Computed values

We ran DFT (PBE) on CsAgO in No. 139 ((001) plane strained biaxially by -2%) and found that its theoretical smallest valence-to-conduction band gap at the same k-point is 1.572 eV.
When MoCrS6 in No. 6 is calculated with PBE+D3(BJ) (remark: doubtful: the gap is so narrow that the bands may be crossed or inverted), the theoretical smallest valence-to-conduction band gap at the same k-point is 0.390 eV.
When InGaAl2N4 in No. 8 is calculated with HSE06@PBE, the theoretical smallest valence-to-conduction band gap at the same k-point is 3.085 eV.
When Ba2TiSnO6 in P4/mmm (+1.5% biaxial strain in the (001) plane, other dimensions held) is calculated with DFT (LDA), the theoretical smallest valence-to-conduction band gap at the same k-point is 2.620 eV.
We ran hybrid DFT (HSE06) on TaNbV2O10 in No. 6 and found that its theoretical smallest valence-to-conduction band gap at the same k-point is 3.434 eV.
We ran hybrid DFT (HSE06) on CaScBiTe2Se2 in No. 10 (fixed CaYScTe2Se2 cell) and found that its theoretical smallest valence-to-conduction band gap at the same k-point is 1.477 eV.
We ran GW (G0W0@LDA) on magnesium phosphide in No. 164 ((0001) plane strained biaxially by +0.5%) and found that its theoretical smallest valence-to-conduction band gap at the same k-point is 2.405 eV. As measured, unstrained Mg3P2 (Ia-3) has a band gap of 1.6 eV (approximate value).
When CdHgZnS3 in No. 156 ((0001) plane strained biaxially by -1%) is calculated with PBE0@PBE, the theoretical smallest valence-to-conduction band gap at the same k-point is 2.073 eV.